GGA-PBE run on monoclinic Sn₂CSiO₈ (C2) finished: effective mass of electrons = 0.56 m_0
rev-vdW-DF2 run on GaB7N8 (Imm2), at 0.5 GPa finished: effective mass of electrons = 0.56 m_0
GGA-PBE run on orthorhombic CdZn₃STe₃ (Pmm2) finished: effective mass of electrons = 0.08 m_0
GGA-PBE run on Ca4Al2TaNbO12 (I4/mmm) (remark: doubtful) finished: effective mass of electrons = 0.42 m_0